optB88-vdW run on Mg2Rh3In in Cmmm finished: formation enthalpy = -0.52 eV atom⁻¹